{"compound": "vdW bilayer with a WSe2 lower layer and a MoSSe upper layer (inner S, central Mo, outer Se) stacked AbA CaC", "system": "registry given bottom first, anions in caps, strained to a shared lattice constant a", "method": "HSE06 on r2SCAN+rVV10 geometries", "remark": "not checked against measurements", "computed band gap [eV]": 0.9}
{"compound": "Y-doped tetragonal (P42/nmc) Hf0.5Zr0.5O2 with Y on 6.25% of cation sites and compensating vacancies on 1.56% of O sites", "system": "Hf15Zr15Y2O63 SQS supercell, one configuration, matched to the polar phase's (001) plane at -1% biaxial strain, own lowest-energy orientation", "method": "r2SCAN", "remark": "not checked against measurements", "computed band gap (counting any defect levels) [eV]": 4.7}